Simulation summary

[r²SCAN] Sn₃GaOs₈W₄ (space group #139) (remark: doubtful: it includes the strain energy of another functional's geometry): energy of mixing from WOs2Ga and WOs2Sn in the P4/mmm structure = 17.72 meV/atom
[r²SCAN-L] W2Os4GaSn (space group P4/mmm) (remark: doubtful: it includes the strain energy of another functional's geometry): energy of mixing from WOs2Ga and WOs2Sn in the P4/mmm structure = 19.18 meV/atom